DFT results

1. GeSiO4 (Cmmm), (010) surface, 9.2 Å film: HSE06@PBE VBM depth below vacuum 8.87 eV
2. ordered Ba₀.₅Sr₀.₅O (R-3m, no. 166), (11-20) surface, 3.8 Å thick film: DFT (PBE) electron affinity (EA) 1.28 eV
3. Cs₃HBr₂ (P-6m2, no. 187), (11-20) surface, 9.8 Å thick film: PBE+D3 calculated electronic band gap 2.94 eV
4. SiC (silicon carbide) (P-6m2, no. 187), nanosheet, 1-layer: HSE06 hybrid DFT electron affinity (EA) 2.13 eV; vs expt.: SiC (4H, P63mc): electron affinity = 3.1 eV